formula & symmetry & case & theory & remark & result \\
\hline
Sn$_{3}$SiGe$_{4}$ & No. 8 & neutral point defect Sn$_{\mathrm{Si}}$, biaxially strained by -0.5% in the (11$\bar{2}$0) plane (ordered-cell indices), supercell of 32 atoms, chemical potentials of the pure elements & r2SCAN & doubtful: it includes the strain energy of another functional's geometry & energy of formation -0.5 eV \\
L12 Fe$_{3}$Ni & - & (111)-oriented surface, 6.0 Å thick film & PBE & doubtful: it includes the strain energy of another functional's geometry & surface energy per unit area 2.1 J/m² \\
Hf2Sn2S7Te & Cm & Sc substituting for Hf, 1 in 4 & PBEsol & - & ΔE$_{sub}$ 0.2 eV \\
CoCuAl$_{2}$ & No. 65 & - & EAM (force field) & - & lowest Γ-point phonon frequency excluding acoustic modes (imaginary reported as negative) -145.4 cm-1 \\
Ga$_{2}$AuBi$_{3}$ & No. 191 & - & PBEsol & - & density of states N(E) averaged over approximately E$_{F}$ ± 0.2 eV 0.483 states/eV per atom \\
MnS & R-3m & Se substituting for S, 1 in 14 & PBEsol & - & lattice parameter along the a axis 3.587 angstrom; c-axis length 8.684 angstrom; average bond length at the dopant site (6 nearest neighbors) 2.626 angstrom; relative change in mean atomic volume 1.024 % \\
hcp Pt & - & point defect Au$_{\mathrm{Pt}}$, substitution level 1/36 & MACE-MPA-0 (machine-learned potential) & - & ΔE$_{sub}$ 0.2 eV \\
AgCoO$_{2}$ & No. 166 & (11$\bar{2}$0)-oriented surface, 4.3 Å thick film & PET-OMAD-S (machine-learned potential) & - & surface energy per unit area 1.6 J/m² \\
MgZnGaAl$_{3}$O$_{8}$ & No. 160 & - & SevenNet-0 (machine-learned potential) & - & G$_{VRH}$ 82.90 GPa; isotropic Young's modulus in the Voigt–Reuss–Hill (VRH) scheme 215.3 GPa; largest normal-mode wavenumber at the simulation cell's Brillouin-zone center 712.8 cm-1; mixing energy relative to Zn$_{2}$GaAl$_{3}$O$_{8}$ and Mg$_{2}$GaAl$_{3}$O$_{8}$ in the R$\bar{3}$m structure -1.986 meV atom⁻¹ \\
Ti$_{4}$N$_{4}$SO & No. 8 & - & PBE & - & mean atomic volume 17 Å³/atom \\
TaMoSe$_{4}$ & No. 187 & point defect Bi$_{\mathrm{Se}}$ (next to 3 Mo), substitution level 1/16 & MACE-MPA-0 (machine-learned potential) & doubtful: it includes the strain energy of another functional's geometry & ΔE$_{sub}$ 1.8 eV \\
Sn3SSe5 & Cm & - & MACE-MPA-0+D3(BJ) (machine-learned potential) & - & lowest Γ-point phonon frequency excluding acoustic modes (imaginary reported as negative) 34.16 cm-1 \\
RuAl & No. 123 & neutral point defect Ru$_{\mathrm{Al}}$, biaxial ε$_{∥}$ = -2.4% on (001), 32 atoms/cell & PBEsol & - & mean outward relaxation of the nearest neighbours around the defect 0.001 angstrom; largest host-atom relaxation distance 0.020 angstrom \\
In2TeSe & C2/m & sheet, 2 layers & revTPSS & - & ionization potential (IP) 5.2 eV \\
β-Si3N4 & P63/m & neutral N-on-Si antisite, 28-atom cell, N-rich & LDA & doubtful: it includes the strain energy of another functional's geometry & energy of formation 5.6 eV \\
LiSbSn$_{2}$O$_{6}$ & No. 146 & - & MACE-MPA-0 (machine-learned potential) & - & G$_{VRH}$ 40.62 GPa; isotropic Young's modulus in the Voigt–Reuss–Hill (VRH) scheme 105.3 GPa; elastic stiffness c11 152.8 GPa; elastic stiffness c12 88.95 GPa; elastic stiffness c13 41.42 GPa; elastic stiffness c33 137.2 GPa \\
Ca$_{2}$AgSi & - & (010) film, film thickness ~8 Å, plane indexed on the ordered lattice, Au replacing the outermost Ag atoms & LDA & - & electron work function 3.0 eV \\
RuTi & Pm-3m & (110) surface, 6.4 Å film & PBEsol & doubtful: it includes the strain energy of another functional's geometry & surface energy per unit area 2.9 J/m² \\
GaPO$_{4}$ & No. 20 & (110)-oriented surface, 5.0 Å thick film & PBEsol & - & ionization potential (IP) 8.4 eV \\
Li$_{6}$LaYBi$_{4}$ & No. 10 & point defect Se$_{\mathrm{Bi}}$ (next to 2 La, 7 Li and 1 Y), substitution level 1/8 & PBE & - & lattice parameter along the a axis 7.412 angstrom; b-axis length 4.636 angstrom; c-axis length 8.056 angstrom; average bond length at the dopant site (10 nearest neighbors) 3.091 angstrom; relative change in mean atomic volume -2.677 % \\
Ga5Al2As3Sb4 & R3m & Te substituting for Sb (site 1 of 4), 8.33% Te & PBE & - & lattice parameter along the a axis 4.273 angstrom; c-axis length 73.28 angstrom; average bond length at the dopant site (4 nearest neighbors) 2.759 angstrom; relative change in mean atomic volume 0.710 % \\
HfZrS$_{4}$ & No. 164 & (0001) biaxial strain, ε$_{∥}$ = +1.5% & HSE06 & - & theoretical largest eigenvalue gap in the neighborhood of the Fermi level 1.560 eV; theoretical ε(lowest unoccupied) − ε(highest occupied) 1.560 eV \\
double perovskite Cs$_{2}$AgInBr$_{6}$ & - & neutral point defect V$_{\mathrm{In}}$, supercell size: 40 atoms, reference: pure elements & PET-OMat-S (machine-learned potential) & - & energy of formation 3.6 eV \\
rock-salt TiN & No. 225 & point defect S$_{\mathrm{N}}$, doped with 25% sulfur & PBE & - & lattice parameter along the a axis 4.450 angstrom; average bond length at the dopant site (6 nearest neighbors) 2.225 angstrom; relative change in mean atomic volume 14.97 % \\
WTiO$_{4}$ & No. 119 & - & PBEsol & - & density of states N(E) averaged over approximately E$_{F}$ ± 0.2 eV 0.304 states/eV per atom \\
HfTi$_{2}$N$_{3}$ & No. 164 & point defect Mo$_{\mathrm{Ti}}$, doped with 25% molybdenum & TPSS & - & density of states N(E) averaged over approximately E$_{F}$ ± 0.4 eV 0.439 states/eV per atom \\
GeSiO$_{4}$ & No. 65 & neutral point defect V$_{\mathrm{O}}$ (next to 2 Ge and 1 Si), supercell size: 24 atoms, reference: pure elements & r2SCAN & - & energy of formation 5.2 eV \\
SnGe4STe4 & R3m & - & PET-OMat-S (machine-learned potential) & - & compression modulus 30 GPa \\
Al$_{2}$Ga$_{2}$P$_{3}$As & No. 38 & - & PET-MAD-S 1.6+D3(BJ) (machine-learned potential) & - & mixing energy relative to Ga$_{4}$P$_{3}$As and Al$_{4}$P$_{3}$As in the Amm2 structure 1.578 meV atom⁻¹ \\
Pt$_{3}$PdGeSi$_{3}$ & No. 6 & - & PBEsol & - & density of states N(E) averaged over approximately E$_{F}$ ± 0.4 eV 0.252 states/eV per atom \\
BPC$_{2}$ & No. 17 & (110)-oriented surface, 14.3 Å thick film & vdW-DF-cx & - & theoretical E$_{g}$ 0.4 eV \\
MgZn$_{2}$S$_{2}$Se & No. 156 & (11$\bar{2}$0)-oriented surface, 7.8 Å thick film & PBEsol & - & ionization potential (IP) 6.0 eV \\